[PBEsol] Ta2AlC MAX phase (P63/mmc): bulk resistivity at room temperature = 13.1 μΩ·cm; vs expt.: resistivity 23 μΩ cm (273 K)